Compound; Case; Method; Remark; Log10 of the rate constant of crossing the barrier in s⁻¹ (from the adsorbed state, 25 °C); Log10 of the rate constant of crossing the barrier in s⁻¹ (from the adsorbed state, 250 °C)
amorphous SiO2 with 1.4 free OH per nm²; etch step (*O)3Si(OH) + HF(g) + HF(g) → (*O)2SiF(OH) + *OH + HF(g) (HF breaking the Si-O back bond, with a second HF as the proton's relay), at the Si that starts bonded to O at 1.62, O at 1.63, O at 1.65 and O at 1.66 Å, whose 1.66 Å bond breaks, 1.45 nm² cell; transition-state theory on r2SCAN+rVV10; "this method missed its lab check on barriers; a higher saddle may lie on the way; one patch of a glass that a learned potential made; one site of one small amorphous model; the barrier may be largely the molecule's release from another site; the surface is metastable, as it has a lower form"; -3.7; 3.5